Simulation summary

[PBE] orthorhombic tridymite (SiO2) in C2221, no. 20, (110) surface, 4.4-Å-thick slab: electron affinity (EA) = 2.8 eV; vs expt.: SiO2 (phase not stated): electron affinity = 0.9 eV
[MEAM (force field)] (100)-oriented monoclinic Pd2Ni3 surface in C2/m, no. 12, 11.2-Å-thick slab: surface energy γ = 1.7 J m⁻²
[PBEsol] BaSrHf2O6 in I-42m: average volume per atom = 14 Å³/atom
[PET-OMAD-S+D3(BJ) (machine-learned potential)] orthorhombic W2MoSi6 in C222, no. 21 (remark: without LO-TO splitting): highest-frequency Γ mode without LO–TO splitting = 432 1/cm
[PBEsol] (110)-oriented cubic CaB6 surface in Pm-3m, no. 221, 14.6-Å-thick slab: surface energy γ = 3.1 J m⁻²
[PBEsol] cubic LiBeIrCu in F-43m, no. 216: a-axis lattice constant = 5.519 Å
[PET-OMat-S (machine-learned potential)] orthorhombic FeCoB in Fmmm, no. 69, Zn-for-Fe substitution, 1 of 12 replaced: substitution energy E_sub = 1.1 eV
[RPBE] WSi2, (001)-oriented film, thickness ≈ 12 Å: near-Fermi-level density of states (DOS, window half-width ≈ 0.2 eV) = 0.494 states/eV per atom
[r2SCAN] CdCr2Se4 in I41/amd: a-axis lattice constant = 7.646 Å, c lattice constant = 10.81 Å
[PBE] NiCu2 in C2/m, (100) surface, 3.8 Å film: work function Φ = 4.8 eV
[LDA] antiperovskite Y3TlC, Ge-for-Tl substitution, 1 of 8 replaced (remark: doubtful): total magnetic moment per cell = 0.000 μ_B, max. atomic spin moment m_s = 0.000 μ_B
[PBEsol] TiVC2 in P4/mmm: near-Fermi-level density of states (DOS, window half-width ≈ 0.2 eV) = 0.411 states/eV per atom, mean Fermi velocity ⟨v_F⟩ = 4.461 10⁵ m/s
[PBE] (001)-oriented monoclinic HfZrO4 surface in P21/c, no. 14, 5.4-Å-thick slab (remark: doubtful: it includes the strain energy of another functional's geometry): surface energy γ = 1.2 J m⁻²
[PBEsol] monoclinic PbSiSn2 in Cm, no. 8: average volume per atom = 32 Å³/atom
[r2SCAN] tetragonal HfTiZr2O8 in I-42m, no. 121, neutral Ti antisite on the Zr site, simulation box of 48 atoms: mean radial shift ⟨Δr⟩ of the defect's first neighbours (negative if inward) = -0.169 Å, largest displacement of a host atom = 0.173 Å
[PBE+D3(BJ)] SbScSe2Te in R3m: average volume per atom = 26 Å³/atom